Computed values

SG4 gives Au6Ba2Ge3 (P-62m) (remark: doubtful: it includes the strain energy of another functional's geometry) an E_f of -0.42 eV per atom.

HSE06 gives Ag5AuCu2 (Pmm2) (remark: doubtful: it includes the strain energy of another functional's geometry) an E_f of 0.01 eV per atom.

SCAN predicts that Hf2Ge (I4/mcm) (remark: doubtful: it includes the strain energy of another functional's geometry) has an E_f of -0.72 eV per atom.

HSE06 predicts that Co4Ga3Mg (R-3m) (remark: doubtful: it includes the strain energy of another functional's geometry) has an E_f of -0.03 eV per atom.